Computed values

At the AFQMC on cohesion (against r2SCAN) level, HMg2N2Sc (No. 160) shows a cohesive energy correction ΔE_coh from AFQMC of -0.07 eV per atom.